Calculated properties

MoVS₄, freestanding sheet, in-plane uniaxial ε = -1%, ⊥ shortest lattice translation; WC; calculated band-gap energy: 0.00 eV
Pb₃Ge₇C₂ (Cm), same cell size and shape as Sn₃Ge₇C₂; optB86b-vdW; calculated band-gap energy: 0.00 eV
Pt₂S₃Se (P3m1), same cell size and shape as Sn₂S₃Se; r2SCAN+rVV10; calculated band-gap energy: 0.86 eV
Au₄In₃Sn (Pmm2), ε_[001] = -3.6%, uniaxial; r2SCAN+rVV10; calculated band-gap energy: 0.00 eV
YGa₂AlO₆ (R3); DFT (PBEsol); calculated band-gap energy: 3.23 eV
BaPbRu2O6 (Imm2); r2SCAN meta-GGA; calculated band-gap energy: 0.00 eV
YTaBr7Cl (P1), +2.4% biaxial strain in the (100) plane; r2SCAN meta-GGA; calculated band-gap energy: 1.65 eV
β-SnS (Cmcm); r2SCAN+rVV10; calculated band-gap energy: 0.41 eV; vs experimental value: SnS (orthorhombic, Pnma): band gap 1.1 eV (approximate)
SiGe₃O₈ (Pmm2); HSE06@PBE; calculated band-gap energy: 3.89 eV
BiSi₂TaO₈ (I-4m2); DFT (PBEsol); calculated band-gap energy: 1.62 eV
RuIr₂NbO₈ (Imm2), shear strain of +1.5% between the [100] and [010] directions; r2SCAN meta-GGA; calculated band-gap energy: 0.00 eV
rock-salt NaBr (Fm-3m); HSE06 hybrid DFT; calculated band-gap energy: 5.27 eV; vs experimental value: band gap 7.5 eV (NaCl structure)